Task: estimate the r²SCAN on r²SCAN+rVV10 geometries result for an m-HfO2 (-101) slab in vacuum (P21/c, 8 cation layers) (with 1 H2O taken up on each face per 35 Å² cell) (remark: the same calculation in r2SCAN+rVV10 missed its lab check).
Answer: surface energy per unit area (mean of both faces, relative to the crystal and free H2O at 0 K) 0.73 J/m^2 and ΔE_ads per H2O vs. the bare slab (exothermic if negative) -1.917 eV

Q: What does LDA on r²SCAN+rVV10 geometries give for a free-standing (110) slab of polar orthorhombic (Pca21) ZrO2 with 8 cation layers (polar axis c, with 3 HF taken up on each face per 37 Å² cell) (remark: not checked against measurements)?
A: The surface energy per unit area (mean of both faces, relative to the crystal and free HF at 0 K) is -1.19 J/m^2, the relative energy ΔE taking the bulk m-phase (P21/c) and isolated HF at 0 K as zero is -305.1 meV per cation, the energy of the uncleaved crystal above the bulk monoclinic phase (space group P21/c) is 40.1 meV per cation and the ΔE_ads per HF vs. the bare slab (exothermic if negative) is -2.252 eV.

Task: estimate the r²SCAN on r²SCAN+rVV10 geometries result for a slab model of the orthorhombic Pbcn Hf0.5Zr0.5O2 (100) surface (free-standing, 6 cation layers) (indexed on a 4.9 × 5.7 × 5.2 Å cell, Hf and Zr in alternate planes, with 1 H2O taken up on each face per 30 Å² cell) (remark: the same calculation in r2SCAN+rVV10 missed its lab check).
Answer: surface energy per unit area (mean of both faces, relative to the crystal and free H2O at 0 K) 0.92 J/m^2 and ΔE_ads per H2O vs. the bare slab (exothermic if negative) -2.056 eV